DFT results

We ran r²SCAN on Rb2SrCr2O8 [R-3m] and found that its calculated smallest direct band-gap energy E_g,dir is 3.37 eV. We ran r2SCAN+rVV10 on Bi3AsS3 [P21/m] and found that its calculated smallest direct band-gap energy E_g,dir is 0.56 eV and its calculated E_g^SOC is 0.00 eV.